aqueous [WO(HO2)(O2)2(H2O)]⁻ (distorted pentagonal bipyramidal, singlet, ligand bound by 5 O, protonated at O; ligand, in any protonation state: peroxide) was studied in B3LYP-D4/C-PCM with no outer waters (remark: a structure keeps a stray imaginary mode), where its shortest W–O_lig distance equals 1.955 Å, its longest bond length from W to the ligand's O equals 2.004 Å, its bond length R(W–O_oxo) equals 1.721 Å and its W–O(water) bond distance equals 2.471 Å.

Within B3LYP-D4/C-PCM with no outer waters, the aqueous [WO(O2)2(OH)2]²⁻ ion (distorted pentagonal bipyramidal, singlet, ligand bound by 4 O; ligand, in any protonation state: peroxide) is found to have a shortest W–O_lig distance of 1.972 Å, a longest bond length from W to the ligand's O of 2.009 Å, a bond length R(W–O_oxo) of 1.750 Å, a smallest W–O bond length to a hydroxido ligand of 2.011 Å and a length of the longest tungsten–hydroxide bond of 2.105 Å.